m-hafnium(IV) oxide, Li_{Hf}, charge -2, spin 1/2, about C1 symmetry, nucleus: Hf with 7 O at 2.03 to 2.22 Å, 2.14 Å from the atom with the most spin; PBEsol on HSE06 geometries (remark: this charge is never the stable one; the isotropic part lacks core polarization); ¹⁷⁷Hf isotropic hyperfine parameter a_iso: -17.5 MHz; axial part (A∥ − A_iso)/2 of the ¹⁷⁷Hf hyperfine tensor: -0.57 MHz